Simulation summary

[DFT-HSE06] hexagonal La2O3, pair made of La-site Si and a vacancy on the O sublattice, charge +2, spin 1/2, on the O site with 6 La at a mean 2.73 Å, about Cs symmetry, nucleus: La with 6 O at 2.33 to 2.66 Å, 3.85 Å from the atom with the most spin, mean of 2 alike (remark: the isotropic part lacks core polarization): principal ¹³⁹La hyperfine value (smallest in size) = 161 MHz, principal ¹³⁹La hyperfine value (middle in size) = 161 MHz, principal ¹³⁹La hyperfine value (largest in size) = 236 MHz